We ran r²SCAN+rVV10//rev-vdW-DF2 on the CH2CO* fragmentation step giving CH2* + CO* on an Ru(10-15) slab (remark: the same calculation in rev-vdW-DF2 missed its lab check; the saddle is mainly another motion than the bond's breaking) and found that its reaction barrier measured from the adsorbed reactant is 0.84 eV and its TS energy vs. gas-phase reactant is -1.87 eV. When the reaction Mo(CH2CHCH2)Cp(CO)* → MoCp(CO)* + CH2CHCH2* on Mo(321) is calculated with RPBE//rev-vdW-DF2, the reaction barrier measured from the adsorbed reactant is 0.46 eV.